{"compound": "bare Ru(0001) slab", "system": "N atom (in C2H6N; bonded to 2 C, and to 2 Ru of the surface) of reacted Sn(NMe2)4 (split into C6H18N3Sn (on Ru) and C2H6N (on Ru)), coverage 0.99 × 10¹⁴ cm⁻²", "method": "PBEsol ΔSCF on r2SCAN+rVV10 geometries", "remark": "its lab check passed, but had no case like this; other products may be lower", "core-level N 1s binding energy (from the Fermi level, calibrated to one measured line) [eV]": 398.66}
{"compound": "IGZO", "space_group": "P2/m, monoclinic", "system": "vacancy–Al complex (VO–AlZn), ordered-cation cell, O site, neighbours 3 In + 1 Zn, d_avg = 2.12 Å, M = 1 μB (q = +2), M = 0 μB (q = +1), metastable at q = +1", "method": "r2SCAN + one-dimensional multiphonon theory with HSE06 coupling", "remark": "one charge is never the lowest (negative U); the pair isn't bound at some charges; near or past the s-wave limit, so it only shows fast capture; such values missed their lab check badly, and real capture can be far faster", "direct multiphonon capture cross-section at 300 K (electron capture at charge +2) [cm²]": 1.6e-12}
{"compound": "gaseous Mo(O)HCl2", "method": "ωB97M-V//PBE0-D3(BJ)", "ground-state spin multiplicity": 2}
{"compound": "non-crystalline Al₂O₃ carrying 7.2 OH per nm² of surface", "system": "Si atom (bonded to F and 3 C) of intact adsorbed SiMe3F, coverage 0.90 × 10¹⁴ cm⁻²", "method": "HSE06 ΔSCF on r2SCAN+rVV10 geometries", "remark": "its lab check passed, but had no case like this; one small patch, and a learned potential made the glass; the surface is metastable, as it has a lower form", "core-level Si 2p3/2 binding energy (from the vacuum level of the adsorbate-free surface, calibrated to one measured line) [eV]": 107.37}
{"compound": "α-quartz silica", "system": "substitutional P on the O site (PO), charge -1, atom: P with 2 Si at 2.09 to 2.10 Å, part of the defect", "method": "HSE06 ΔSCF on r2SCAN geometries", "remark": "such values missed their lab check, which had only other elements", "core-level P 2p binding-energy shift (relative to P on Si's site at charge +1) [eV]": -10.83}
{"compound": "Sn₂Cu₅Te₇", "space_group": "C2, monoclinic", "system": "r²SCAN geometry, b < c < a setting", "method": "LAK + Boltzmann transport with a constant mean free path", "remark": "the same calculation in r2SCAN missed its lab check; without dispersion, so weakly bound layers or chains may lie too far apart", "apparent carrier density from the size of the mean Hall coefficient at 295 K [×10²² cm⁻³]": 0.375, "Hall mobility at 295 K per nm of mean free path [cm²/(V s)]": 3.79}
{"compound": "bare monoclinic ZrO2(-111)", "system": "surface Zr atom (bonded to 6 O, and to O of the adsorbate; 1.3 Å below the adsorbate-free surface's top heavy atom; one of 2 alike) beside reacted acetic acid (split into C2H3O2 (on Zr) and H (on O)), coverage 0.75 per nm²", "method": "PBEsol ΔSCF on r2SCAN+rVV10 geometries", "remark": "its lab check passed, but had no case like this; its calibration, in a metal, may not carry over; other products may be lower; less sure for a transition metal in a compound", "core-level Zr 3d5/2 binding energy (from the vacuum level of the adsorbate-free surface, calibrated to one measured line) [eV]": 186.51}
{"compound": "amorphous GaZnO_x (Ga/Zn = 1/5)", "system": "Zn atom (bonded to 3 O; to 4 O without the defect; 2.64 Å from the defect) at an O vacancy (charge +2; the missing O was bonded to 1 Ga and 2 Zn; nearest metals Zn at 2.3 Å, Zn at 2.6 Å, Zn at 2.7 Å, Zn at 2.7 Å and Ga at 3.1 Å)", "method": "DFT (r2SCAN)", "remark": "not checked against measurements; a learned potential made the glass; includes a lasting rearrangement of the glass; without the cell's charged background, about 0.2 eV higher per unit of positive charge; with the core hole its sign may differ", "initial-state Zn 1s binding-energy shift (relative to its element's mean in the defect-free film) [eV]": 0.71, "initial-state Zn 1s binding-energy shift (relative to the same atom without the defect) [eV]": 1.10}
{"compound": "bare Mo(110) slab", "system": "N atom (bonded to 3 Si, and to Mo of the surface) of intact adsorbed trisilylamine, coverage 0.89 × 10¹⁴ cm⁻²", "method": "PBEsol ΔSCF on r2SCAN+rVV10 geometries", "remark": "its lab check passed, but had no case like this; partly dissociated, with a bond stretched by over 18%; at best metastable, as a reacted form is lower", "core-level N 1s binding energy (from the Fermi level, calibrated to one measured line) [eV]": 397.58}
{"compound": "clean Si(001)-(2×1) surface", "system": "band of the umbrella of SiH3 bonded to Ge (one mode per cell) at the reacting site after the step SiH4(g) → SiH3* + H* (at neighbouring atoms of two dimers in one row (bare Si and bare Ge)), cell area 2.4 nm²", "method": "DFT (PBEsol)", "remark": "not checked against measurements; the product may have lower forms", "infrared intensity (per cell, field normal to the surface) [km/mol]": 130}
{"compound": "the aqueous cleavage of the Si-O bond of Si(OH)F2-OSiH3 (a cluster model of SiO2) by NH2O⁻", "system": "3 further explicit waters, etchant at 1 mol/L, associative path", "method": "ωB97M-V/C-PCM//B3LYP-D4", "remark": "this method missed its lab check; the change with temperature is unreliable", "log10 of the Eyring rate per bond in s⁻¹ (80 °C, 1 mol/L of etchant)": 1.3}
{"compound": "an O vacancy near the interface of amorphous Al2O3 on amorphous In3GaZn2O8", "system": "2.2 Å into the amorphous Al2O3 from interface 1, total charge +1, reaction: H in the O vacancy → the vacancy + H on a nearby anion", "method": "DFT (r2SCAN)", "remark": "one path at one site in one model; an end point may not be fully relaxed; more than one step, with one saddle converged; the path dips below its start; the reactants have a lower arrangement; not checked against measurements", "forward barrier [eV]": 2.49}